DFT results

crystal, symmetry, system, theory, remark, result
free-standing (-111) slab of monoclinic (P21/c) Hf0.5Zr0.5O2 with 5 cation layers, -, "alternating Hf/Zr layers, 4 substitution(s) of 2 F for one O per 44 Å² cell on each side", r²SCAN+rVV10, not checked against measurements, mean bond length of F bound to 1 cation (at the face with the higher vacuum level) 1.89 Å; mean Bader charge of F bound to 1 cation (at the face with the higher vacuum level) -0.65 e; mean cation–F bond length for 2-coordinate F on the higher-vacuum-level side 2.08 angstrom; average Bader charge of F bonded to 2 cations at the surface with the higher vacuum level -0.72 e; mean cation–F bond length for 3-coordinate F on the higher-vacuum-level side 2.24 angstrom; average Bader charge of F bonded to 3 cations at the surface with the higher vacuum level -0.76 e
an extra Ga atom in organosilicate glass (SiCOH) with CH2 as a quarter of its bridges, -, Fermi level at mid-gap, DD-PBE0 on r²SCAN geometries, not checked against measurements; the glass is a bond-switching model, lowest-energy charge state 1 e
"unsupported MgO(110) film (NaCl structure, Fm-3m, 10 cation layers)", -, "(2×2) cell, 2 HF(ads)/50 Å² on each side", r²SCAN+rVV10, not checked against measurements, "surface stress component parallel to the 5.92 Å lattice vector (positive = tensile) -2.62 N/m; surface stress f⊥ (perpendicular to the 5.92 Å cell edge, positive for tension) 1.00 N/m; magnitude of the shear component of the surface stress along the 5.92 Å axis 0.00 N/m"
amorphous InGaZnO4 of low density (5.53 g/cm³), -, "Zn atom (bonded to 4 O at 1.95 to 2.00 Å), defect-free, quenched sample 1", LAK on r²SCAN geometries, such values missed their lab check; a learned potential made the glass, C_Q(⁶⁷Zn) -15.9 MHz
"layered hexagonal ZnO alloyed with Mg (50% of the cation sublattice), flat layers imposed", -, "film constrained in plane to the (0001) net of the wurtzite phase, equibiaxial strain 0%, alloy modeled by one Zn24Mg24O48 SQS", r²SCAN+rVV10, -, effective coordination number (ECN) of Zn 3.4; mean bond length around Zn 1.895 angstrom; effective coordination number (ECN) of Mg 3.9; mean bond length around Mg 1.920 angstrom; effective coordination number (ECN) of O 3.6; mean bond length around O 1.908 angstrom
gaseous TaF3(NH2), -, name: amidotrifluorotantalum, ωB97X-D3(BJ), -, Ta–F interatomic distance (central atom to ligand) 1.889 angstrom; interatomic distance d(Ta-N) 1.961 angstrom; smallest F–Ta–F bond angle 99 °; largest fluorine–tantalum–fluorine bond angle 134 °; smallest angle between Ta–F and Ta–N bonds at the same Ta atom 101 °; widest F–Ta–N angle 128 °
α-Al2O3, "R-3c, rhombohedral", "zinc substitutional on aluminum, ground-state structure at each charge state q", r2SCAN, the supercell may bias an open shell's anisotropy; not checked against measurements, "biaxial strain coefficient of the formation energy, (001) plane, tensile strain positive, charge state q = 0 -112 meV/%; strain sensitivity of the defect formation energy under [100] uniaxial tensile stress, signed minimum over orientations (q = 0) -53 meV/%; strain derivative of the defect formation energy for uniaxial stress along [100] (tensile strain positive), charge state 0, maximum over defect orientations -19 meV/%"
single Nb atom on free-standing monolayer 1H-MoS2 with one S of the top layer substituted by O, -, -, rev-vdW-DF2 on r²SCAN+rVV10 geometries, "not checked against measurements; a trap on the path costs more to leave; from below, a trap on the path costs more to leave; assumes that the spin changes freely", "through-layer migration barrier for an atom landing on the upper face, relative to its landing site 2.38 eV; bottom-to-top penetration barrier (Eb) from the as-landed adsorbed state 1.65 eV"
"surface reaction SiH2CH3_ads → SiHCH3_ads + H_ads on CoSi2(110), Co/Si termination", -, -, harmonic transition-state theory on rev-vdW-DF2, this method missed its lab check on barriers, "log10(kf/s⁻¹) at 200 °C 11.9; log10(kf/s⁻¹) at 300 °C 12.2; log10(kf/s⁻¹) at 400 °C 12.4; log10 of the reverse rate coefficient in s⁻¹ per surface site at 300 °C, for unit coverages of the reacting species 11.9"
unimolecular decomposition of CHF2CN(g) to CF2CN(g) and H(g), -, parent molecule: difluoroacetonitrile, B2GP-PLYP-D3(BJ)//ωB97X-D3(BJ), not checked against measurements, BDE at 0 K 4.06 eV
gaseous CoCp2, -, -, ωB97M-V//ωB97X-D3(BJ), -, ground-state spin multiplicity (2S+1) 2
the gas-phase dissociation GaF3(NCMe)⁺ → GaF3⁺ + MeCN, -, NCMe: acetonitrile, ωB97M-V//ωB97X-D3(BJ), not checked against measurements, ΔE of dissociation at 0 K 3.23 eV
gas-phase reaction TiCl4 → TiCl3 + Cl, -, -, a collision-limit estimate on ωB97M(2)//PBE0-D3(BJ), not checked against measurements, "log10 k∞ (s⁻¹), upper bound, 200 °C -24.2; log10 k∞ (s⁻¹), upper bound, 300 °C -17.0; log10 k∞ (s⁻¹), upper bound, 400 °C -11.9"
"TiO2:La (rutile, 2 La_Ti + 1 V_O in 8 f.u.)", -, "MoO2-clamped (101) epitaxial film, most stable arrangement identified, space group P1, ideal rutile axis convention, fixed-strain monodomain values at 0 K", PBEsol, the same calculation in r2SCAN+rVV10 missed its lab check; the rutile cell is probably only metastable; the rutile cell is partly reconstructed; for one orientation of the dopants; undoped rutile TiO2 comes out much too soft, static relative permittivity εr (lowest principal value) 16.1; intermediate principal static dielectric constant 24.0; static dielectric constant εs (largest principal component) 32.6
step with initial state cyclo[CCHCHCHCH]* and final state CHCHCHCHC* on Ru (10-15), -, -, harmonic transition-state theory on rev-vdW-DF2, this method missed its lab check on barriers, log10(kf/s⁻¹) at 200 °C 5.3; log10(kf/s⁻¹) at 300 °C 6.6; log10(kf/s⁻¹) at 400 °C 7.5; lg(k_rev/s⁻¹) at 300 °C 4.5
an O vacancy with added F near the interface of amorphous Al2O3 on bixbyite In2O3(001), -, 4.7 Å into the bixbyite In2O3 from interface 1, HISS, one site in one model; shallow levels aren't counted, charge state stable throughout the bixbyite In2O3 bandgap 1 e